Simulation summary

Formula	Theory	H-Si distance (reacting bond in the second reactant) [Å]	H-Si Mayer bond order (reacting bond in the second reactant)
gas-phase silylation reaction RuCl4 + SiH2Cl2 → Ru(SiHCl2)Cl3 + HCl	ωB97X-D3(BJ)	1.47	0.94